Computed values

compound  symmetry  method  result
Ru4Cu3SrO12  Im-3  r²SCAN  Im ε_inter at ħω = 3 eV 5.3; Im ε_inter at ħω = 5 eV 5.6
Pt3Mg2Y  P4/mmm  r²SCAN  Im ε_inter at ħω = 0.5 eV 79; Im ε_inter at ħω = 0.75 eV 35; Im ε_inter at ħω = 1 eV 23; Im ε_inter at ħω = 1.25 eV 22; Im ε_inter at ħω = 1.5 eV 21; Im ε_inter at ħω = 2 eV 13
Ga3Au4Ca2Sb  P-4m2  r²SCAN  Im ε_inter at ħω = 0.5 eV 75; Im ε_inter at ħω = 0.75 eV 39; Im ε_inter at ħω = 1 eV 32; Im ε_inter at ħω = 1.25 eV 23; Im ε_inter at ħω = 1.5 eV 19; Im ε_inter at ħω = 2 eV 13
U2AsN2  P-3m1  r²SCAN  Im ε_inter at ħω = 3 eV 12; Im ε_inter at ħω = 5 eV 8.2